| compound | symmetry | system | functional | remark | result |
|---|---|---|---|---|---|
| YTi$_{2}$Ge$_{4}$ (yttrium titanium germanide) | Immm | - | DFT-LDA | - | electronic DOS in a window of about ±0.2 eV centered on the Fermi energy 0.559 states/eV per atom |
| TbPdAl$_{5}$ intermetallic | P4/mmm | - | PBEsol+SOC | - | electronic DOS in a window of about ±0.2 eV centered on the Fermi energy 1.129 states/eV per atom; largest local spin magnetic moment μ$_{spin}$ 5.694 μB; maximum absolute local orbital moment 1.598 μB |
| ZrSi$_{2}$ (zirconium silicide) | Cmcm | +2.25% [100] uniaxial strain | r2SCAN meta-GGA | doubtful: the k-mesh, or the interpolation on it, may be too coarse | electronic DOS in a window of about ±0.2 eV centered on the Fermi energy 0.252 states/eV per atom |
| PdSn$_{6}$ intermetallic | P4/mmm | - | WC | doubtful | electronic DOS in a window of about ±0.2 eV centered on the Fermi energy 0.405 states/eV per atom |